Simulation summary

bare Mo(110), reaction [C5HF6O2]* + Mo(CO)6 → [C5HF6O2]Mo(CO)5* + CO at a full inhibitor layer of hexafluoroacetylacetone (enol) (bound by Hhfac → C5HO2F6* + ½ H2; 2.6 per nm²), 1.54 nm² cell, gas at 10 Pa by transition-state theory on optB88-vdW//r²SCAN+rVV10 (remark: not checked against measurements; a higher saddle may lie on the way; an unconfirmed saddle; with estimated vibrations) -> base-10 logarithm of the per-site net rate in s⁻¹ at 150 °C, assuming no competing reactions -35.6, base-10 logarithm of the per-site net rate in s⁻¹ at 250 °C, assuming no competing reactions -29.2, base-10 logarithm of the per-site net rate in s⁻¹ at 350 °C, assuming no competing reactions -24.8
amorphous WO3 with 4.1 OH per nm² (a model of tungsten's native oxide), reaction HfCpCl3 → Hf(C5H5)Cl2* + Cl* (HfCpCl3 = trichloro(cyclopentadienyl)hafnium), 1.46 nm² cell, gas at 10 Pa by transition-state theory on rev-vdW-DF2//r²SCAN+rVV10 (remark: this method missed its lab check on sticking probabilities; one patch of a glass that a learned potential made; the product can fall back, so it assumes a further step that takes 1 s; with estimated vibrations) -> base-10 logarithm of the per-site net rate in s⁻¹ at 150 °C, assuming no competing reactions -16.0, base-10 logarithm of the per-site net rate in s⁻¹ at 250 °C, assuming no competing reactions -16.0, base-10 logarithm of the per-site net rate in s⁻¹ at 350 °C, assuming no competing reactions -15.9, base-10 logarithm of the per-site net rate in s⁻¹ at 450 °C, assuming no competing reactions -15.9
clean ruthenium (0001) surface, reaction HfCp(NMe2)3 → C11H22HfN3* + H* (by C-H scission; HfCp(NMe2)3 = (cyclopentadienyl)tris(dimethylamido)hafnium) at a full inhibitor layer of 1,2,4-triazole (bound by triazole → C2H3N3*; 3.8 per nm²), 1.57 nm² supercell, gas pressure 10 Pa by transition-state theory on r²SCAN+rVV10 (remark: not checked against measurements; assumes that the H is carried off; with estimated vibrations) -> base-10 logarithm of the per-site net rate in s⁻¹ at 150 °C, assuming no competing reactions -6.7, base-10 logarithm of the per-site net rate in s⁻¹ at 250 °C, assuming no competing reactions -6.7, base-10 logarithm of the per-site net rate in s⁻¹ at 350 °C, assuming no competing reactions -6.8
amorphous SiO2 film surface with an areal OH density of 4.1/nm², reaction [C4H12NSi]* + Mo(CO)6 → [C4H12NSi]Mo(CO)5* + CO at a full inhibitor layer of bis(dimethylamino)dimethylsilane (bound by SiMe2(NMe2)2 + H* → SiC4H12N* + C2H7N; 2.1 per nm²), 1.45 nm² supercell, gas pressure 10 Pa by transition-state theory on rev-vdW-DF2//r²SCAN+rVV10 (remark: not checked against measurements; one patch of a glass that a learned potential made; the slab has a lower form; with estimated vibrations) -> base-10 logarithm of the per-site net rate in s⁻¹ at 150 °C, assuming no competing reactions -14.3, base-10 logarithm of the per-site net rate in s⁻¹ at 250 °C, assuming no competing reactions -11.6, base-10 logarithm of the per-site net rate in s⁻¹ at 350 °C, assuming no competing reactions -9.7
clean TiN(100), reaction RuCp2 → C10H9Ru* + H* (by C-H scission, with the H going to the surface's N; RuCp2 = bis(cyclopentadienyl)ruthenium) at a full inhibitor layer of aniline (bound by aniline → C6H6N* + ½ H2; 4.5 per nm²), 1.78 nm² supercell, gas pressure 10 Pa by transition-state theory on rev-vdW-DF2//r²SCAN+rVV10 (remark: not checked against measurements; from a constrained structure, not a true saddle; its electronic state is in doubt; the final products' energy is unknown; with estimated vibrations) -> base-10 logarithm of the per-site net rate in s⁻¹ at 150 °C, assuming no competing reactions -51.6, base-10 logarithm of the per-site net rate in s⁻¹ at 250 °C, assuming no competing reactions -41.7, base-10 logarithm of the per-site net rate in s⁻¹ at 350 °C, assuming no competing reactions -34.9
bare C54 TiSi2(001) surface, reaction EtOH → OEt* + H* (by O-H scission; EtOH = ethanol), 1.57 nm² supercell, gas pressure 10 Pa by transition-state theory on r²SCAN+rVV10 (remark: this method missed its lab check on sticking probabilities; assumes that the H is carried off; other bonds change too; the slab has a lower form) -> base-10 logarithm of the per-site net rate in s⁻¹ at 150 °C, assuming no competing reactions 4.6, base-10 logarithm of the per-site net rate in s⁻¹ at 250 °C, assuming no competing reactions 4.5, base-10 logarithm of the per-site net rate in s⁻¹ at 350 °C, assuming no competing reactions 4.5, base-10 logarithm of the per-site net rate in s⁻¹ at 450 °C, assuming no competing reactions 4.5
amorphous Si3N4 with 4.3 NH2 and 4.3 NH per nm², reaction N-[C2H6ClSi]* + Ru(EtCp)2 → N-Ru(EtCp)* + [C2H6ClSi]EtCp (Ru(EtCp)2 = bis(ethylcyclopentadienyl)ruthenium) at a full inhibitor layer of dichlorodimethylsilane (bound by SiMe2Cl2 + H* → SiC2H6Cl* + HCl; 2.6 per nm²), less one molecule per cell,, 1.16 nm² cell, gas at 10 Pa by transition-state theory on optB88-vdW//r²SCAN+rVV10 (remark: not checked against measurements; from a constrained structure, not a true saddle; its edge-sharing tetrahedra may be unusually reactive; one patch of a glass that a learned potential made; the final products' energy is unknown; the slab has a lower form; with estimated vibrations) -> base-10 logarithm of the per-site net rate in s⁻¹ at 150 °C, assuming no competing reactions -58.6, base-10 logarithm of the per-site net rate in s⁻¹ at 250 °C, assuming no competing reactions -47.7, base-10 logarithm of the per-site net rate in s⁻¹ at 350 °C, assuming no competing reactions -40.3
wurtzite CoO(0001) with 5.7 bridging OH per nm² (a model of cobalt's native oxide), reaction [C4H9S]* + MoCl5 → Cl* + [C4H9S]MoCl4 at a full inhibitor layer of butanethiol (bound by BuSH + OH* → C4H9S* + H2O; 5.7 per nm²), 1.40 nm² cell, gas at 10 Pa by transition-state theory on HSE06-D3(BJ)//r²SCAN+rVV10 (remark: not checked against measurements; a higher saddle may lie on the way; from a constrained structure, not a true saddle; in the adsorbed product the ligand only bridges to the surface; its electronic state is in doubt; other bonds change too; the separated products may be too high; with estimated vibrations) -> base-10 logarithm of the per-site net rate in s⁻¹ at 250 °C, assuming no competing reactions -15.1, base-10 logarithm of the per-site net rate in s⁻¹ at 400 °C, assuming no competing reactions -11.8, base-10 logarithm of the per-site net rate in s⁻¹ at 550 °C, assuming no competing reactions -9.7
Cu2O(100) with 5.6 bridging OH/nm² (model of native copper oxide), reaction C2H3O2* + H2O → AcOH + OH* at a full inhibitor layer of acetic acid (bound by AcOH + OH* → C2H3O2* + H2O; 5.6 per nm²), 1.43 nm² supercell, gas pressure 10 Pa by transition-state theory on r²SCAN+rVV10 (remark: this method missed its lab check on layers' densities and losses; the reference surface relaxed to a lower form; the top comes before the co-reactant splits) -> base-10 logarithm of the per-site net rate in s⁻¹ at 150 °C, assuming no competing reactions -4.2, base-10 logarithm of the per-site net rate in s⁻¹ at 250 °C, assuming no competing reactions -3.4, base-10 logarithm of the per-site net rate in s⁻¹ at 350 °C, assuming no competing reactions -2.8, base-10 logarithm of the per-site net rate in s⁻¹ at 450 °C, assuming no competing reactions -2.3
amorphous Al2O3 film surface with an areal OH density of 7.2/nm², reaction Mo(CO)6 → Mo(CO)5* + CO at a full inhibitor layer of butyltrihydroxysilane (bound by Si(nBu)(OH)3 + OH* → SiC4H11O3* + H2O; 3.6 per nm²), less one molecule per cell,, 1.11 nm² supercell, gas pressure 10 Pa by transition-state theory on HSE06-D3(BJ)//r²SCAN+rVV10 (remark: not checked against measurements; one patch of a glass that a learned potential made; the slab has a lower form; with estimated vibrations) -> base-10 logarithm of the per-site net rate in s⁻¹ at 150 °C, assuming no competing reactions -22.2, base-10 logarithm of the per-site net rate in s⁻¹ at 250 °C, assuming no competing reactions -17.9, base-10 logarithm of the per-site net rate in s⁻¹ at 350 °C, assuming no competing reactions -15.0
monoclinic ZrO2(-111), hydroxylated (4.5 bridging OH per nm²), reaction O-[C3H9Si]* + Ru(EtCp)2 → O-Ru(EtCp)* + [C3H9Si]EtCp (Ru(EtCp)2 = bis(ethylcyclopentadienyl)ruthenium) at a full inhibitor layer of (dimethylamino)trimethylsilane (bound by SiMe3(NMe2) + H* → SiC3H9* + C2H7N; 3.0 per nm²), 1.33 nm² supercell, gas pressure 10 Pa by transition-state theory on ωB97M-V//r²SCAN+rVV10 (remark: not checked against measurements; from a constrained structure, not a true saddle; the final products' energy is unknown; with estimated vibrations) -> base-10 logarithm of the per-site net rate in s⁻¹ at 150 °C, assuming no competing reactions -75.1, base-10 logarithm of the per-site net rate in s⁻¹ at 250 °C, assuming no competing reactions -61.1, base-10 logarithm of the per-site net rate in s⁻¹ at 350 °C, assuming no competing reactions -51.6
clean tungsten (110) surface, reaction Hf(MeCp)2Me(OMe) → C14H19HfO* + H* (by C-H scission; Hf(MeCp)2Me(OMe) = methoxo(methyl)bis(methylcyclopentadienyl)hafnium) at a full inhibitor layer of acetylacetone (enol) (bound by Hacac → C5H7O2* + ½ H2; 2.7 per nm²), 1.48 nm² supercell, gas pressure 10 Pa by transition-state theory on optB88-vdW//r²SCAN+rVV10 (remark: not checked against measurements; an unconfirmed saddle; assumes that the H is carried off; with estimated vibrations) -> base-10 logarithm of the per-site net rate in s⁻¹ at 150 °C, assuming no competing reactions -14.1, base-10 logarithm of the per-site net rate in s⁻¹ at 250 °C, assuming no competing reactions -12.2, base-10 logarithm of the per-site net rate in s⁻¹ at 350 °C, assuming no competing reactions -10.9
amorphous HfO2 with 6.7 OH per nm², reaction O-H* + HfCp(NMe2)3 → O-Hf(C5H5)(NMe2)2* + HNMe2 (HfCp(NMe2)3 = (cyclopentadienyl)tris(dimethylamido)hafnium) at a full inhibitor layer of butylphosphonic acid (bound by BuPO3H2 + OH* → PC4H10O3* + H2O; 3.3 per nm²), 1.19 nm² cell, gas at 10 Pa by transition-state theory on HSE06-D3(BJ)//r²SCAN+rVV10 (remark: not checked against measurements; from a constrained structure, not a true saddle; one patch of a glass that a learned potential made; the final products' energy is unknown; with estimated vibrations) -> base-10 logarithm of the per-site net rate in s⁻¹ at 150 °C, assuming no competing reactions -55.6, base-10 logarithm of the per-site net rate in s⁻¹ at 250 °C, assuming no competing reactions -46.4, base-10 logarithm of the per-site net rate in s⁻¹ at 350 °C, assuming no competing reactions -40.1
clean copper (111) surface, reaction [C6H6N]* + HfCp(NMe2)3 → NMe2* + [C6H6N]Hf(C5H5)(NMe2)2 (HfCp(NMe2)3 = (cyclopentadienyl)tris(dimethylamido)hafnium) at a full inhibitor layer of aniline (bound by aniline → C6H6N* + ½ H2; 5.4 per nm²), less one molecule per cell,, 1.48 nm² supercell, gas pressure 10 Pa by transition-state theory on rev-vdW-DF2//r²SCAN+rVV10 (remark: not checked against measurements; a higher saddle may lie on the way; a surface atom is drawn up, over an unknown barrier; an inhibitor lifts off the surface, over an unknown barrier; from a constrained structure, not a true saddle; the true top may be higher; with estimated vibrations) -> base-10 logarithm of the per-site net rate in s⁻¹ at 150 °C, assuming no competing reactions -29.1, base-10 logarithm of the per-site net rate in s⁻¹ at 250 °C, assuming no competing reactions -24.0, base-10 logarithm of the per-site net rate in s⁻¹ at 350 °C, assuming no competing reactions -20.6
amorphous Ta2O5 film surface with an areal OH density of 4.7/nm², reaction O-H* + Ru(EtCp)(dmpd) → O-Ru(EtCp)* + Hdmpd (Ru(EtCp)(dmpd) = (2,4-dimethylpentadienyl)(ethylcyclopentadienyl)ruthenium), 1.27 nm² supercell, gas pressure 10 Pa by transition-state theory on HSE06-D3(BJ)//r²SCAN+rVV10 (remark: r2SCAN+rVV10 missed its lab check on sticking probabilities; a lower path may exist; one patch of a glass that a learned potential made; the product can fall back, so it assumes a further step that takes 1 s; the saddle may be that of another motion; the slab has a lower form; with estimated vibrations) -> base-10 logarithm of the per-site net rate in s⁻¹ at 150 °C, assuming no competing reactions -7.1, base-10 logarithm of the per-site net rate in s⁻¹ at 250 °C, assuming no competing reactions -3.1, base-10 logarithm of the per-site net rate in s⁻¹ at 350 °C, assuming no competing reactions -1.4, base-10 logarithm of the per-site net rate in s⁻¹ at 450 °C, assuming no competing reactions -0.5
amorphous TiO2 film surface with an areal OH density of 4.1/nm², reaction HfCp2Cl2 → Hf(C5H5)2Cl* + Cl* (HfCp2Cl2 = dichlorobis(cyclopentadienyl)hafnium), 1.46 nm² supercell, gas pressure 10 Pa by transition-state theory on ωB97M-V//r²SCAN+rVV10 (remark: r2SCAN+rVV10 missed its lab check on sticking probabilities; one patch of a glass that a learned potential made; the product can fall back, so it assumes a further step that takes 1 s) -> base-10 logarithm of the per-site net rate in s⁻¹ at 150 °C, assuming no competing reactions 0.1, base-10 logarithm of the per-site net rate in s⁻¹ at 250 °C, assuming no competing reactions -1.4, base-10 logarithm of the per-site net rate in s⁻¹ at 350 °C, assuming no competing reactions -3.6, base-10 logarithm of the per-site net rate in s⁻¹ at 450 °C, assuming no competing reactions -5.1